Relaxed structures from a DFT study of interstitial O near the interface of Al2O3 on GaN(0001)

They can include metastable forms and reference structures, such as a clean host or a free molecule. Learned potentials proposed many of the starting structures, and made any amorphous part.

A periodic cell (Al104Ga150H8N150O159), relaxed in HSE06:
571
Lattice="11.037 11.47 0 -11.92 11.47 0 -0.3313 -0.3754 23.6772" pbc="T T T"
N -3.62 5.496 0.042
N 0.782 10.09 0.03
N -4.059 16.967 0.037
N 0.352 21.558 0.04
N 2.517 4.002 0.07
N -0.53 4.782 0.122
N -3.18 13.928 0.113
N 8.295 13.923 0.119
N 2.081 15.478 0.078
N -0.969 16.261 0.128
N 0.331 1.685 0.195
N 4.734 6.263 0.153
N 1.672 7.061 0.247
N -4.518 8.555 0.151
N 6.955 8.556 0.158
N -7.574 9.366 0.187
N 3.888 9.366 0.17
N -5.383 11.643 0.233
N 6.095 11.652 0.226
N -0.11 13.162 0.194
N 4.305 17.737 0.17
N -1.44 7.832 0.288
N -2.328 10.89 0.277
N 9.151 10.884 0.293
N 1.24 18.535 0.26
N -1.881 19.309 0.305
Ga -8.933 10.628 0.743
Ga 2.532 10.631 0.73
Ga -6.762 12.954 0.671
Ga 4.711 12.957 0.672
Ga -9.765 13.663 0.696
Ga 1.712 13.668 0.701
Ga -4.569 15.208 0.669
Ga 6.91 15.207 0.675
Ga -7.618 15.935 0.736
Ga -1.008 3.007 0.773
Ga 1.218 5.241 0.796
Ga -1.905 6.003 0.799
Ga -4.924 6.75 0.77
Ga 3.469 7.574 0.803
Ga 0.334 8.359 0.829
Ga -5.81 9.829 0.826
Ga 5.647 9.839 0.799
Ga -0.52 11.342 0.794
Ga -3.622 12.202 0.848
Ga -1.448 14.484 0.773
Ga 3.866 15.942 0.751
Ga 0.781 16.715 0.803
Ga -2.348 17.477 0.806
Ga -5.38 18.21 0.75
Ga 3.041 19.046 0.819
Ga -0.099 19.83 0.839
Ga -0.954 22.806 0.8
Ga -2.797 9.085 0.88
Ga 8.676 9.085 0.9
Ga 7.855 12.199 0.859
N 2.112 2.198 2.665
N -0.982 2.968 2.724
N 4.294 4.476 2.694
N 1.219 5.26 2.738
N -1.869 6.014 2.749
N -4.945 6.786 2.73
N 6.503 6.764 2.701
N 3.419 7.563 2.74
N 5.609 9.868 2.726
N -8.932 10.624 2.709
N 2.515 10.634 2.692
N -0.537 11.384 2.734
N -6.735 12.913 2.661
N 4.736 12.914 2.663
N 1.665 13.679 2.671
N -1.421 14.453 2.724
N -4.527 15.202 2.671
N 6.953 15.194 2.677
N 3.864 15.962 2.713
N 0.784 16.738 2.746
N -0.959 22.842 2.74
N 0.343 8.335 2.763
N -2.759 9.095 2.803
N 8.701 9.089 2.846
N -5.827 9.857 2.762
N -3.635 12.168 2.774
N 7.845 12.151 2.788
N -2.312 17.496 2.76
N 3.002 19.036 2.755
N -0.083 19.806 2.775
Ga 4.73 6.257 3.336
Ga 6.904 8.559 3.324
Ga -8.485 12.409 3.341
Ga 2.981 12.408 3.339
Ga -6.284 14.687 3.325
Ga 5.196 14.685 3.33
Ga -4.088 16.975 3.35
Ga 0.357 1.701 3.355
Ga 2.539 3.972 3.352
Ga -0.543 4.747 3.386
Ga -3.638 5.495 3.359
Ga 1.656 7.043 3.388
Ga -1.428 7.803 3.387
Ga -4.521 8.568 3.403
Ga -7.603 9.359 3.372
Ga 3.832 9.363 3.354
Ga 0.776 10.118 3.396
Ga -2.307 10.888 3.395
Ga 9.193 10.889 3.412
Ga 6.056 11.649 3.36
Ga -5.412 11.658 3.365
Ga -0.093 13.174 3.358
Ga 8.281 13.947 3.38
Ga -3.196 13.96 3.366
Ga 2.106 15.449 3.361
Ga -0.981 16.228 3.393
Ga 4.326 17.742 3.356
Ga 1.242 18.515 3.39
Ga -1.855 19.279 3.399
Ga 0.365 21.587 3.409
N 6.495 8.432 5.199
N 0.376 1.729 5.311
N 2.518 3.973 5.309
N -0.547 4.743 5.339
N -3.627 5.504 5.31
N 4.657 6.224 5.282
N 1.627 7.035 5.334
N -1.43 7.804 5.337
N -4.509 8.583 5.345
N -7.595 9.354 5.324
N 3.726 9.366 5.299
N 0.73 10.114 5.338
N -2.31 10.885 5.342
N 6.068 11.632 5.31
N -5.399 11.653 5.314
N -8.485 12.411 5.303
N 2.972 12.408 5.3
N -0.099 13.17 5.317
N -3.177 13.944 5.323
N 8.295 13.916 5.335
N -6.276 14.694 5.289
N 5.203 14.689 5.291
N 2.102 15.454 5.32
N -0.977 16.231 5.347
N -4.071 16.993 5.304
N 4.337 17.751 5.309
N 1.275 18.495 5.338
N -1.757 19.267 5.347
N -10.661 10.112 5.358
N 9.293 10.951 5.351
Ga 4.278 4.462 5.925
Ga 6.416 6.664 5.931
Ga -4.934 6.788 5.95
Ga 3.392 7.559 5.939
Ga -6.724 12.919 5.948
Ga 4.74 12.918 5.944
Ga -4.509 15.205 5.946
Ga 3.879 15.966 5.927
Ga 2.12 2.209 5.979
Ga -0.974 2.96 5.981
Ga 1.211 5.254 5.984
Ga -1.87 6.021 5.964
Ga -8.007 7.561 5.956
Ga 0.325 8.323 5.984
Ga -2.735 9.094 5.973
Ga -5.83 9.87 5.959
Ga 5.451 9.916 5.962
Ga -8.901 10.634 5.982
Ga 2.47 10.647 5.977
Ga -0.556 11.399 5.993
Ga -11.922 11.452 6.01
Ga 7.855 12.11 5.977
Ga -3.634 12.157 5.961
Ga 1.659 13.676 5.974
Ga -1.411 14.443 5.978
Ga 6.969 15.195 5.951
Ga 0.792 16.728 5.992
Ga -2.308 17.511 5.982
Ga 0.007 19.776 6.001
Ga -2.728 20.687 6.144
O 7.413 8.957 6.162
N 2.12 2.214 7.939
N -0.951 2.951 7.944
N -4.058 3.737 7.9
N 4.318 4.516 7.868
N -1.865 6.022 7.915
N -4.922 6.812 7.894
N 6.542 6.809 7.859
N -8.02 7.575 7.905
N 3.419 7.575 7.89
N 0.345 8.317 7.939
N -2.708 9.096 7.923
N -5.831 9.886 7.905
N 5.579 9.896 7.9
N -8.918 10.637 7.93
N 2.512 10.637 7.925
N -0.522 11.384 7.949
N -3.621 12.149 7.913
N 7.867 12.126 7.928
N -6.731 12.929 7.895
N 4.735 12.923 7.89
N 1.657 13.675 7.935
N -1.395 14.429 7.939
N -4.495 15.221 7.894
N 3.879 15.982 7.871
N -2.293 17.509 7.927
N 1.219 5.26 7.957
N -11.943 11.406 7.967
N 0.789 16.734 7.964
N -0.031 19.783 7.954
N -2.97 20.612 8.062
Ga 7.044 8.656 8.36
Ga -2.736 2.45 8.539
Ga 2.582 3.991 8.55
Ga -6.689 6.296 8.493
Ga 4.772 6.314 8.48
Ga -4.49 8.616 8.514
Ga -7.594 9.367 8.544
Ga 3.842 9.365 8.546
Ga 6.069 11.667 8.549
Ga -3.177 13.933 8.537
Ga -6.274 14.716 8.5
Ga 5.199 14.703 8.502
Ga 2.139 15.448 8.546
Ga -4.067 17.015 8.546
Ga 0.38 1.696 8.647
Ga -0.57 4.75 8.579
Ga -3.626 5.524 8.556
Ga 1.674 7.057 8.57
Ga -1.411 7.789 8.584
Ga -10.656 10.093 8.629
Ga 0.779 10.088 8.617
Ga -2.285 10.886 8.578
Ga -5.398 11.678 8.553
Ga -8.48 12.412 8.589
Ga 2.982 12.403 8.582
Ga -0.089 13.145 8.63
Ga -1.004 16.221 8.582
Ga 1.278 18.52 8.59
Ga 9.254 10.938 8.651
Ga -1.771 19.244 8.651
N -6.68 6.32 10.415
N 4.795 6.332 10.401
N -4.478 8.669 10.446
N 7.02 8.687 10.363
N -6.275 14.737 10.424
N 5.198 14.728 10.426
N -2.73 2.463 10.477
N 2.614 3.99 10.51
N -3.654 5.535 10.517
N -1.402 7.757 10.538
N -7.611 9.381 10.485
N 3.852 9.378 10.482
N -2.254 10.892 10.526
N -5.421 11.724 10.499
N 6.053 11.722 10.494
N -8.507 12.408 10.545
N 2.961 12.401 10.538
N -3.172 13.938 10.472
N 2.168 15.45 10.508
N -4.09 17.017 10.508
N 0.367 1.654 10.641
N -0.595 4.749 10.552
N 1.703 7.033 10.555
N -10.657 10.028 10.595
N 0.806 10.023 10.581
N 9.241 10.924 10.584
N -0.089 13.112 10.628
N -1.031 16.216 10.555
N 1.28 18.501 10.573
N -1.809 19.217 10.585
Ga -4.08 3.724 11.049
Ga 1.23 5.223 11.005
Ga 6.535 6.909 11.017
Ga 5.652 9.913 11.023
Ga -4.518 15.206 11.047
Ga 0.793 16.69 11.012
Ga -0.997 2.936 11.145
Ga 4.394 4.572 11.067
Ga -4.951 6.873 11.07
Ga -7.966 7.59 11.088
Ga 3.497 7.589 11.078
Ga -2.695 9.114 11.09
Ga 8.79 9.118 11.068
Ga -5.831 9.928 11.059
Ga -1.439 14.404 11.142
Ga 3.946 16.027 11.072
Ga 2.144 2.231 11.218
Ga -8.92 10.625 11.218
Ga 2.545 10.618 11.21
Ga -3.63 12.154 11.165
Ga 7.835 12.16 11.186
Ga -6.754 13.003 11.162
Ga 4.715 12.992 11.159
Ga 1.689 13.689 11.208
Ga -1.936 6.024 11.271
Ga 0.346 8.24 11.251
Ga -11.961 11.288 11.323
Ga -0.503 11.277 11.296
Ga -2.373 17.49 11.282
Ga -0.07 19.714 11.282
H -3.59 12.124 12.705
H 7.822 12.152 12.725
O 1.093 5.04 12.836
O -4.871 7.393 12.832
O 6.608 7.418 12.789
O 5.349 9.988 12.849
O 0.654 16.509 12.842
O -7.574 7.512 12.888
O 3.894 7.506 12.877
O -2.385 8.972 12.92
O -6.123 9.993 12.876
O -7.092 13.406 12.932
O 4.371 13.41 12.929
O -4.597 14.858 12.871
O 6.878 14.857 12.874
O -7.157 16.245 12.919
O 4.324 16.247 12.921
O -2.822 20.443 12.911
O 1.398 13.94 13.049
O 1.847 2.477 13.058
O -1.084 3.009 13.082
O -2.432 6.141 13.133
O -0.232 10.722 13.094
O -8.9 10.848 13.107
O 2.572 10.848 13.1
O -1.526 14.483 13.079
O -2.883 17.609 13.138
O -0.659 22.186 13.11
O 0.236 7.863 13.165
O -0.19 19.335 13.187
Al -3.762 19.157 13.641
Al -3.314 7.682 13.663
Al -6.314 14.78 13.74
Al 5.162 14.777 13.74
Al 0.505 3.602 13.792
Al -6.16 8.38 13.805
Al 5.316 8.378 13.781
Al 0.063 15.069 13.79
Al -2.757 2.905 13.884
Al 4.034 6.076 13.91
Al 0.838 6.385 13.94
Al -7.287 10.883 13.933
Al 4.193 10.878 13.916
Al -3.198 14.381 13.885
Al 3.601 17.546 13.917
Al 0.403 17.851 13.953
Al -0.893 9.221 14.064
Al -1.335 20.684 14.071
Al -10.332 11.15 14.329
Al 1.141 11.156 14.313
Al 2.386 13.884 14.542
Al -9.096 13.887 14.556
O -0.29 5.239 14.825
O 2.435 6.205 14.755
O 6.984 8.618 14.836
O -3.269 12.808 14.75
O 8.214 12.806 14.757
O -0.733 16.71 14.829
O 2.001 17.671 14.76
Al -2.141 5.739 14.914
O -4.496 8.623 14.851
Al -2.585 17.216 14.917
O 5.105 6.864 15.036
O -7.206 9.418 14.973
O 4.276 9.415 14.959
O -6.397 11.944 15.012
O 5.081 11.94 15.001
O -7.8 15.06 15.007
O 3.679 15.058 15.004
O -6.379 6.864 15.057
O -1.835 7.626 15.104
O -2.27 19.1 15.105
O 0.416 0.796 15.181
O -2.506 4.022 15.18
O 0.714 9.641 15.235
O -2.027 10.255 15.213
O 9.453 10.253 15.213
O -8.894 12.236 15.243
O 2.582 12.237 15.237
O -0.028 12.266 15.174
O 6.213 14.447 15.221
O -5.265 14.452 15.222
O -2.946 15.496 15.183
O 0.279 21.11 15.251
O 1.339 3.161 15.37
Al -1.777 11.983 15.367
Al 9.705 11.978 15.372
O 0.902 14.629 15.363
Al -4.902 12.646 15.584
Al 6.575 12.641 15.579
O -3.947 5.943 15.669
O -4.388 17.413 15.672
Al -3.504 9.642 15.936
Al 7.972 9.638 15.926
Al -4.966 7.327 16.124
Al 6.509 7.327 16.113
Al -4.016 4.221 16.288
Al -4.456 15.694 16.292
Al 2.422 6.49 16.505
O -4.221 11.094 16.545
O 7.253 11.088 16.539
Al -7.427 12.313 16.5
Al 4.049 12.31 16.491
Al 1.989 17.962 16.508
Al 0.618 1.975 16.645
Al -0.158 5.058 16.627
Al 4.074 9.155 16.646
Al 0.18 13.451 16.638
Al -0.598 16.54 16.63
Al -7.402 9.158 16.66
Al -7.571 15.428 16.735
Al 3.905 15.426 16.732
O -1.154 1.44 16.847
O -8.885 8.217 16.845
O 2.585 8.219 16.832
O -1.595 12.924 16.838
O 0.75 6.488 16.892
Al 0.976 9.102 16.886
O 0.312 17.972 16.884
Al 0.537 20.561 16.897
O -1.745 5.822 16.96
Al -1.859 7.605 17.02
O -2.185 17.3 16.966
Al -2.302 19.083 17.018
O -3.503 8.28 17.081
O 7.971 8.282 17.075
O -5.773 12.903 17.199
O 5.703 12.897 17.193
O 5.325 8.049 17.341
O -8.105 13.837 17.296
O 3.375 13.836 17.293
O 3.234 5.217 17.413
O -6.147 8.054 17.351
O -0.709 8.895 17.435
O 3.972 10.748 17.449
O -5.997 15.985 17.378
O 5.48 15.984 17.373
O 2.79 16.683 17.416
O -1.151 20.367 17.443
O -0.018 3.554 17.515
O -7.504 10.752 17.458
O -0.45 15.034 17.515
O -2.974 3.818 17.772
O -3.413 15.295 17.776
Al -1.924 2.454 18.03
Al -2.363 13.931 18.028
Al -4.773 11.83 18.066
Al 6.703 11.824 18.061
O -10.423 12.868 18.132
O 1.055 12.87 18.125
O -9.929 9.851 18.481
O 1.548 9.856 18.472
Al -2.419 5.354 18.696
O -3.427 12.652 18.749
Al -2.858 16.832 18.7
O 8.046 12.645 18.75
O -1.786 7.214 18.997
Al -8.623 13.794 18.983
Al 2.857 13.795 18.98
O -2.226 18.693 19.007
Al -6.412 7.681 19.065
Al 5.067 7.682 19.059
Al -1.211 9.307 19.113
Al -1.652 20.773 19.122
O -5.575 10.794 19.244
O 5.9 10.791 19.241
Al -10.395 11.447 19.212
Al 1.084 11.451 19.205
Al -6.03 16.112 19.205
Al 5.447 16.11 19.199
Al 4.081 10.651 19.348
O -0.638 11.023 19.309
O -1.08 22.49 19.319
Al 0.301 3.465 19.386
O 2.128 3.679 19.353
Al 2.923 5.322 19.371
O -6.833 6.014 19.42
O 4.644 6.017 19.423
O -7.738 8.813 19.426
O 3.738 8.812 19.421
O -2.8 10.12 19.364
O 8.678 10.118 19.37
Al -7.394 10.652 19.355
Al -0.137 14.942 19.387
O 1.689 15.15 19.358
Al 2.484 16.793 19.377
O -0.93 2.196 19.508
O -0.779 4.957 19.456
O 1.666 6.645 19.456
O -1.366 13.671 19.504
O -1.217 16.433 19.46
O 1.225 18.115 19.462
Al 1.931 8.447 19.646
O -8.532 12.071 19.6
O 2.946 12.073 19.595
O -3.946 5.201 19.707
Al -2.065 11.974 19.68
Al 9.409 11.968 19.684
O -7.117 14.749 19.679
O 4.363 14.748 19.678
O -4.385 16.677 19.709
Al 1.495 19.918 19.657
Al -0.205 6.664 19.814
Al -0.646 18.139 19.825
O -4.99 8.101 19.943
O 6.486 8.103 19.941
Al -4.372 9.69 19.87
Al 7.105 9.693 19.873
O 0.103 8.501 20.076
O -0.335 19.974 20.09
O -10.343 11.187 21.139
O 1.133 11.19 21.133
O 0.529 3.623 21.309
O 3.039 5.135 21.295
O -7.506 10.622 21.322
O 3.967 10.623 21.314
O -5.188 13.573 21.348
O 0.091 15.099 21.314
O 2.603 16.608 21.304
O -2.608 12.101 21.411
O 8.867 12.097 21.418
O 6.285 13.567 21.355
O -9.444 8.651 21.474
O 2.027 8.652 21.461
O -8.522 13.753 21.545
O 2.957 13.756 21.547
O -6.117 16.248 21.53
O 5.36 16.246 21.535
O -2.523 3.855 21.59
O -0.705 6.317 21.556
O -4.243 9.758 21.637
O 7.235 9.758 21.642
Al -6.683 14.416 21.558
Al 4.793 14.418 21.561
O -2.959 15.329 21.588
O -1.147 17.792 21.566
Al -3.881 5.128 21.653
O -3.466 6.918 21.727
O -6.654 7.643 21.747
O 4.824 7.646 21.744
O -1.459 9.26 21.739
Al -8.76 11.924 21.675
Al 2.716 11.926 21.671
Al -4.319 16.601 21.652
O -3.906 18.394 21.733
Al 0.467 9.594 21.76
O -1.898 20.733 21.753
Al 0.031 21.062 21.769
Al 2.229 3.642 21.857
Al -0.878 4.518 21.914
Al -4.853 8.069 21.89
Al 6.625 8.07 21.892
Al -3.576 13.608 21.904
Al 7.897 13.604 21.909
Al 1.791 15.116 21.864
Al -1.316 15.993 21.92
Al 4.471 5.898 21.97
Al -7.819 9.006 22.009
Al 3.652 9.005 21.994
Al 4.034 17.367 21.986
Al -1.858 7.524 22.14
Al -2.719 10.476 22.137
Al 8.758 10.475 22.148
Al -2.3 18.999 22.154
H -0.026 1.291 22.853
H 1.331 6.711 22.907
H -5.678 11.235 22.892
H 5.808 11.261 22.884
H -0.464 12.77 22.852
H 0.904 18.188 22.919
N -8.829 11.981 23.65
N 2.645 11.986 23.647
N -6.664 14.335 23.647
N 4.813 14.338 23.655
